Relaxed structures from a DFT study of these cases:
- an O vacancy with added Se near the interface of amorphous Al2O3 on amorphous InGaZnO4
- an O vacancy near the interface of amorphous Al2O3 on amorphous InGaZnO4

They can include metastable forms and reference structures, such as a clean host or a free molecule. Learned potentials proposed many of the starting structures, and made any amorphous part.

A periodic cell (Al52Ga20In20O157SeZn20, charge +4), relaxed in HSE06:
270
Lattice="11 0 0 0 11 0 0 0 25.6374" pbc="T T T"
O 7.545 9.459 0.243
O 0.246 9.906 0.214
Ga 8.301 3.727 0.292
In 2.586 3.961 0.487
O 5.658 7.189 0.64
Zn 6.938 0.24 0.692
Zn 3.55 0.568 0.689
Ga 5.689 5.311 1.046
In 9.384 9.082 1.031
O 8.969 5.305 1.065
In 10.929 6.131 1.136
In 3.556 7.493 1.1
O 5.843 3.248 1.163
O 1.382 7.713 1.159
O 3.839 5.375 1.358
O 9.1 2.666 1.607
Zn 0.009 2.911 1.607
O 0.408 0.969 1.716
O 3.09 2.223 1.681
O 3.281 9.919 1.714
Zn 1.414 9.665 1.803
O 0.905 4.516 2.204
O 5.806 0.325 2.395
O 8.733 10.623 2.422
O 9.621 7.546 2.521
Ga 5.754 2.157 2.556
O 6.378 5.622 2.844
Zn 8.421 5.825 2.885
Ga 10.299 0.347 3.007
O 4.266 7.753 3.097
Ga 2.849 2.081 3.46
Zn 8.834 2.935 3.476
O 0.33 9.764 3.461
In 4.208 9.936 3.546
O 7.118 2.179 3.818
O 1.037 6.755 3.815
O 4.595 2.752 3.904
Zn 4.949 4.761 3.895
Ga 10.695 8.007 3.94
Ga 1.341 4.92 3.978
In 7.31 10.957 4.067
O 1.633 3.07 4.346
O 9.332 4.602 4.252
Zn 2.861 7.176 4.292
In 6.002 7.399 4.258
O 10.079 1.502 4.43
O 2.916 0.512 4.45
O 5.941 9.466 4.53
O 3.203 5.24 4.606
O 7.871 6.973 4.987
Zn 1.457 10.181 4.999
O 2.909 8.929 5.124
Ga 5.853 2.55 5.426
O 8.675 10.071 5.397
O 6.181 4.382 5.512
Zn 0.159 2.953 5.599
O 10.619 8.193 5.751
O 6.706 1.022 5.948
In 8.262 5.093 5.912
O 0.879 4.911 5.98
O 5.024 6.956 6.115
In 9.692 0.548 6.339
In 2.839 4.136 6.407
Zn 2.988 1.004 6.474
In 8.618 8.275 6.5
O 4.306 2.485 6.599
Zn 0.283 6.593 6.664
O 0.671 10.777 6.672
In 3.857 8.425 6.895
O 9.86 2.573 7.038
O 1.681 2.455 7.089
Zn 5.657 5.47 7.263
O 9.386 6.38 7.337
O 4.165 10.569 7.285
O 1.741 7.784 7.583
In 6.402 10.908 7.608
O 7.492 4.43 7.763
O 7.09 8.929 7.785
Ga 0.788 9.366 7.823
O 8.496 0.461 8.102
O 4.045 4.593 8.1
In 8.147 2.573 8.444
Ga 4.508 2.757 8.516
In 0.348 2.902 8.607
O 6.153 1.904 8.658
O 10.162 9.117 8.705
Zn 8.595 5.543 8.947
O 4.151 8.474 9.006
Ga 3.869 10.421 9.147
O 5.989 6.251 9.155
O 1.961 9.915 9.263
O 3.439 1.346 9.45
Zn 2.307 7.782 9.533
In 6.241 8.27 9.542
O 9.575 3.777 9.576
O 5.698 10.429 9.767
O 10.86 1.278 9.919
In 9.346 10.819 9.892
O 1.734 3.66 9.994
Ga 4.758 5.33 10.131
Ga 10.059 7.904 10.144
Zn 1.579 0.475 10.238
O 8.43 7.039 10.211
O 0.604 6.971 10.324
O 4.664 3.5 10.368
Zn 6.193 1.255 10.54
O 8.134 1.438 10.604
O 3.258 6.415 10.677
Ga 3.088 2.703 10.989
In 1.474 5.314 11.186
O 9.853 9.349 11.344
In 9.668 2.597 11.369
O 2.133 1.352 11.833
Zn 7.462 6.504 11.845
O 5.505 5.994 11.862
Ga 4.258 7.572 11.915
O 3.318 9.298 11.875
O 5.897 8.552 11.961
O 5.204 1.219 12.19
O 10.909 4.171 12.167
Zn 4.944 10.335 12.37
O 2.905 4.063 12.467
O 8.353 4.726 12.477
O 10.123 1.178 12.834
Ga 9.833 8.805 13.11
Ga 0.928 1.052 13.171
O 8.247 7.766 13.212
Zn 4.365 5.228 13.339
Se 9.949 4.997 13.391
O 0.571 8.005 13.415
Ga 2.263 8.974 13.373
O 3.38 7.213 13.493
Ga 5.858 2.002 13.672
O 5.676 3.841 13.7
Ga 6.677 8.516 13.8
Al 7.391 4.116 13.881
O 7.718 2.366 13.951
Al 2.08 3.732 13.96
O 1.413 10.542 13.995
O 6.21 10.265 14.077
O 1.053 2.442 14.314
O 1.272 5.239 14.284
O 9.532 9.876 14.557
In 9.132 0.976 14.737
Al 0.7 6.846 14.766
O 7.423 5.502 14.977
O 3.154 9.194 15.062
O 5.765 7.619 15.232
O 5.216 1.491 15.347
O 4.12 5.709 15.372
Al 3.693 7.509 15.398
O 2.981 3.489 15.567
O 10.159 7.113 15.578
Al 6.086 10.962 15.707
Al 1.962 10.336 15.76
Al 5.805 5.725 15.88
O 1.987 6.932 15.933
Al 9.85 8.897 16.029
Al 2.272 5.138 16.125
Al 8.543 6.457 16.129
O 7.749 0.283 16.209
O 10.323 1.948 16.181
Al 1.116 2.405 16.167
O 2.14 0.988 16.305
O 8.198 8.249 16.343
Al 4.493 2.797 16.394
O 0.446 9.581 16.43
O 0.597 4.147 16.577
O 5.732 4.08 16.704
O 5.486 9.746 16.799
Al 9.8 3.464 16.968
Al 6.526 8.256 16.953
O 8.88 4.987 17.054
O 8.043 2.709 17.308
O 6.761 6.383 17.304
O 4.04 7.636 17.33
Al 7.255 4.221 17.631
O 2.697 10.109 17.627
Al 7.882 1.052 17.817
O 4.199 1.974 17.901
O 2.586 5.159 17.86
Al 4.184 9.29 17.901
O 1.405 2.434 18.137
Al 2.574 0.996 18.181
Al 0.947 9.499 18.162
Al 2.781 6.835 18.355
O 6.428 0.487 18.63
Al 1.135 4.26 18.552
O 1.394 7.868 18.607
O 10.198 9 18.634
O 9.346 0.706 18.749
O 10.184 3.361 18.71
O 6.748 8.469 18.715
O 0.868 0.122 18.934
O 0.055 5.644 18.872
Al 10.867 1.712 18.976
Al 7.206 6.755 19.166
O 7.461 4.705 19.312
O 8.937 6.756 19.313
Al 10.706 7.341 19.308
Al 9.422 4.977 19.364
Al 5.083 1.481 19.466
O 4.543 9.301 19.653
Al 9.481 10.203 19.71
O 3.363 0.802 19.848
Al 6.36 9.924 19.84
O 3.481 6.694 19.963
O 1.872 4.192 20.299
O 5.95 6.346 20.341
O 5.964 2.772 20.436
O 7.978 10.152 20.527
O 0.466 1.822 20.636
Al 0.975 0.087 20.84
Al 6.113 4.585 20.815
Al 4.843 7.71 20.786
O 5.562 0.325 20.885
O 2.075 9.687 20.87
O 9.757 4.675 21.049
Al 2.936 5.425 21.048
O 0.098 7.392 21.027
Al 3.764 10.413 20.985
O 10.421 10.313 21.148
O 6.206 8.748 21.45
Al 1.344 3.008 21.511
O 4.359 4.528 21.639
Al 6.577 1.633 21.82
Al 1.661 8.108 21.802
Al 0.068 5.741 21.902
O 3.619 8.229 22.026
O 1.851 6.246 22.163
Al 7.581 9.592 22.166
O 8.232 2.322 22.255
O 7.158 4.837 22.31
O 2.7 2.396 22.51
Al 8.817 4.154 22.451
O 1.018 0.328 22.63
O 0.519 4 22.665
O 3.876 10.909 22.776
Al 4.133 3.336 22.932
Al 10.584 10.17 22.941
O 6.991 0.09 23.02
O 9.037 9.041 23.029
O 5.596 2.365 23.134
O 9.802 5.898 23.175
Al 2.479 0.81 23.346
O 0.734 8.757 23.294
O 5.014 6.438 23.592
Al 6.56 5.755 23.713
Al 4.141 7.909 23.66
Al 9.272 7.429 23.801
Al 5.355 10.832 23.762
Al 8.675 1.679 23.865
O 9.974 0.509 24.197
O 9.317 3.504 24.193
O 7.567 7.146 24.208
O 5.365 9.122 24.244
Al 0.096 3.941 24.335
O 4.057 3.467 24.693
O 2.838 8.065 24.811
O 2.152 0.536 25.007
Al 5.717 2.644 25.021
Al 1.039 8.37 25.032
O 6.689 4.601 25.09
O 7.498 1.954 25.189
O 1.006 5.136 25.235
Al 6.542 8.21 25.198
O 5.205 0.806 25.256
O 0.586 2.578 25.333
O 10.253 7.651 25.267
Al 0.43 0.748 25.481

A periodic cell (Al52Ga20In20O157SeZn20, charge +5, net moment 1 μB), relaxed in HSE06:
270
Lattice="11 0 0 0 11 0 0 0 25.6374" pbc="T T T"
Ga 8.255 3.696 0.032
O 7.557 9.404 0.229
O 0.285 9.948 0.197
In 2.602 3.97 0.435
O 5.699 7.148 0.602
Zn 3.488 0.614 0.692
Zn 6.789 0.07 0.765
Ga 5.692 5.28 1.043
In 9.411 9.132 1.04
O 5.795 3.211 1.128
O 9.008 5.207 1.089
In 3.61 7.5 1.074
In 0.029 6.185 1.224
O 1.451 7.761 1.162
O 3.846 5.376 1.329
Zn 0.039 2.983 1.514
O 0.229 1.051 1.636
O 9.065 3.056 1.598
O 2.999 2.257 1.679
O 3.291 9.971 1.716
Zn 1.432 9.694 1.787
O 0.86 4.537 2.268
O 5.777 0.331 2.438
O 8.708 10.655 2.413
O 9.626 7.534 2.517
Ga 5.798 2.173 2.559
O 6.391 5.606 2.828
Zn 8.409 5.86 2.947
Ga 10.29 0.356 3.017
O 4.294 7.777 3.073
O 0.326 9.79 3.437
Ga 2.864 2.118 3.473
Zn 8.863 2.967 3.544
In 4.202 9.961 3.558
O 7.167 2.17 3.792
O 1.042 6.783 3.768
O 4.623 2.762 3.889
Zn 4.961 4.78 3.914
Ga 10.693 8.021 3.944
Ga 1.333 4.944 4.018
In 7.308 10.964 4.099
O 9.339 4.648 4.271
Zn 2.87 7.194 4.253
In 5.997 7.42 4.278
O 2.905 0.534 4.445
O 10.084 1.535 4.417
O 1.671 3.098 4.396
O 3.212 5.271 4.604
O 5.933 9.482 4.553
O 7.875 6.989 4.977
Zn 1.456 10.188 4.997
O 2.908 8.936 5.105
Ga 5.838 2.563 5.447
O 8.704 10.09 5.388
O 6.193 4.386 5.511
Zn 0.193 2.959 5.637
O 10.619 8.206 5.745
O 6.698 1.036 5.943
In 8.267 5.115 5.939
O 0.883 4.949 5.983
O 5.027 6.964 6.123
In 9.696 0.572 6.351
In 2.842 4.159 6.414
Zn 2.968 1.018 6.485
In 8.623 8.296 6.511
O 4.293 2.496 6.596
Zn 0.285 6.622 6.694
O 0.676 10.795 6.666
In 3.848 8.436 6.892
O 9.857 2.593 7.039
O 1.675 2.481 7.111
Zn 5.659 5.487 7.284
O 9.385 6.403 7.346
O 4.15 10.581 7.279
O 1.739 7.81 7.582
In 6.393 10.923 7.615
O 7.491 4.446 7.775
O 7.085 8.941 7.78
Ga 0.79 9.394 7.838
O 8.491 0.474 8.101
O 4.046 4.601 8.1
In 8.141 2.585 8.463
Ga 4.495 2.768 8.525
In 0.343 2.914 8.633
O 6.144 1.917 8.651
O 10.156 9.131 8.698
Zn 8.598 5.553 8.963
O 4.145 8.487 9
Ga 3.862 10.434 9.146
O 5.986 6.262 9.167
O 1.956 9.929 9.272
O 3.433 1.355 9.454
Zn 2.311 7.791 9.539
In 6.236 8.284 9.546
O 9.572 3.789 9.587
O 5.695 10.442 9.756
O 10.851 1.285 9.929
In 9.336 10.83 9.899
O 1.737 3.67 10.003
Ga 10.06 7.915 10.141
Ga 4.763 5.335 10.151
O 8.432 7.049 10.214
Zn 1.57 0.482 10.257
O 0.605 6.976 10.312
O 4.66 3.505 10.373
Zn 6.179 1.266 10.542
O 8.123 1.457 10.596
O 3.259 6.42 10.682
Ga 3.084 2.708 11.003
In 1.472 5.324 11.191
O 9.854 9.356 11.342
In 9.652 2.607 11.388
O 2.126 1.358 11.848
Zn 7.462 6.499 11.844
O 5.506 5.991 11.874
Ga 4.256 7.572 11.922
O 5.893 8.551 11.95
O 3.31 9.294 11.879
O 5.192 1.216 12.19
O 10.915 4.173 12.177
Zn 4.932 10.333 12.379
O 2.896 4.063 12.477
O 8.355 4.713 12.477
O 10.107 1.175 12.837
Ga 9.829 8.8 13.107
Ga 0.913 1.045 13.179
O 8.244 7.759 13.209
Zn 4.356 5.222 13.345
Se 9.945 4.99 13.4
O 0.565 7.991 13.415
Ga 2.252 8.968 13.373
O 3.375 7.206 13.496
Ga 5.846 1.996 13.675
O 5.666 3.833 13.702
Ga 6.672 8.504 13.797
Al 7.382 4.106 13.879
O 7.706 2.356 13.952
Al 2.071 3.715 13.966
O 1.39 10.53 13.997
O 6.197 10.25 14.073
O 1.032 2.434 14.326
O 1.276 5.223 14.317
O 9.519 9.867 14.555
In 9.12 0.968 14.745
Al 0.699 6.838 14.773
O 7.408 5.492 14.974
O 3.143 9.189 15.062
O 5.757 7.607 15.232
O 5.203 1.476 15.348
O 4.108 5.697 15.376
Al 3.689 7.503 15.396
O 2.97 3.469 15.574
O 10.153 7.096 15.577
Al 6.072 10.946 15.7
Al 1.938 10.317 15.761
Al 5.793 5.705 15.884
O 1.984 6.931 15.943
Al 9.835 8.878 16.018
Al 2.274 5.131 16.116
Al 8.538 6.435 16.118
O 7.733 0.265 16.213
O 10.306 1.932 16.199
Al 1.097 2.389 16.176
O 2.112 0.965 16.315
O 8.189 8.226 16.342
Al 4.478 2.777 16.398
O 0.427 9.557 16.438
O 0.582 4.129 16.611
O 5.717 4.061 16.713
O 5.481 9.736 16.803
Al 6.515 8.239 16.949
Al 9.784 3.447 16.993
O 8.865 4.966 17.044
O 8.025 2.684 17.319
O 6.75 6.361 17.312
O 4.045 7.626 17.326
Al 7.248 4.203 17.628
O 2.677 10.08 17.634
Al 7.868 1.028 17.82
O 4.173 1.935 17.897
O 2.584 5.147 17.852
Al 4.176 9.279 17.897
Al 2.545 0.958 18.184
O 1.385 2.408 18.154
Al 0.932 9.466 18.169
Al 2.784 6.821 18.34
Al 1.146 4.239 18.547
O 1.384 7.831 18.613
O 6.419 0.455 18.654
O 10.142 3.334 18.748
O 6.762 8.453 18.713
O 10.192 8.964 18.654
O 9.329 0.679 18.757
O 0.85 0.096 18.942
O 0.054 5.593 18.949
Al 10.849 1.691 18.985
Al 7.213 6.74 19.152
O 7.455 4.659 19.322
O 8.936 6.715 19.339
Al 10.703 7.307 19.325
Al 5.043 1.425 19.44
Al 9.417 4.939 19.434
O 4.553 9.273 19.649
Al 9.476 10.177 19.711
Al 6.366 9.893 19.841
O 3.363 0.731 19.851
O 3.51 6.671 19.94
O 1.912 4.154 20.274
O 5.965 6.324 20.333
O 5.914 2.742 20.392
O 7.978 10.124 20.544
O 0.452 1.802 20.65
Al 0.959 0.068 20.843
Al 6.093 4.563 20.765
Al 4.856 7.683 20.765
O 5.566 0.278 20.922
O 2.038 9.65 20.863
Al 2.96 5.397 21.013
O 0.09 7.364 21.045
Al 3.736 10.32 21.009
O 9.695 4.674 21.156
O 10.409 10.29 21.154
Al 1.371 2.985 21.493
O 6.222 8.704 21.45
O 4.374 4.497 21.625
Al 6.498 1.622 21.724
Al 1.652 8.082 21.793
Al 0.13 5.719 21.919
O 3.649 8.281 21.992
O 1.92 6.261 22.124
O 8.176 2.143 22.203
Al 7.613 9.495 22.157
O 7.124 4.72 22.276
Al 8.704 3.878 22.364
O 2.731 2.339 22.451
O 1.014 0.286 22.641
O 0.626 4.021 22.64
O 3.863 10.864 22.803
Al 4.139 3.286 22.893
Al 10.597 10.118 22.933
O 9.065 8.971 23.026
O 7.074 0.005 23.114
O 5.578 2.258 23.118
Al 2.472 0.801 23.338
O 0.743 8.723 23.308
O 10.194 5.964 23.388
O 5.07 6.461 23.525
Al 4.167 7.913 23.622
Al 6.585 5.715 23.652
Al 8.387 1.228 23.756
Al 9.385 7.404 23.847
Al 5.352 10.8 23.759
O 9.244 3.676 24.072
O 9.9 0.41 24.156
O 7.654 7.057 24.179
O 5.417 9.091 24.22
Al 0.005 4.175 24.257
O 4.061 3.424 24.653
O 2.88 8.081 24.793
O 2.108 0.669 25.006
Al 5.683 2.579 25.017
Al 1.077 8.388 25.043
O 7.495 1.924 25.147
O 6.657 4.588 25.058
Al 6.594 8.138 25.141
O 0.403 2.668 25.233
O 5.194 0.753 25.272
O 1.052 5.169 25.3
Al 0.352 0.826 25.407
O 10.265 7.677 25.372
